hexagonal MgTa$_{3}$B$_{8}$ (No. 191); SevenNet-0 (machine-learned potential); atomic volume: 9.3 Å3/atom